Calculated properties

When Ge-site-doped SiGe (F-43m) with 7.3×10²⁰ V atoms per cm³ (3.12% of that sublattice) (ordered alloy phase, periodic dopants in the neutral charge state, undoped r2SCAN lattice vectors, spin-orbit effects omitted) is calculated with r²SCAN (remark: not checked against measurements), the CBM weight on V is 13 % and the conduction band edge spin splitting (minority minus majority) is -0.086 eV.